Calculated properties

[HSE06 ΔSCF on r2SCAN+rVV10 geometries] clean monoclinic HfO2(-111) surface, C atom (bonded to H, C and S; one of 2 alike) of intact adsorbed thiophene, coverage = 0.76/nm2 (remark: its lab check passed, but had no case like this): C 1s core ionization energy (relative to the vacuum level of the surface with no adsorbate, calibrated using one experimental peak) = 290.47 eV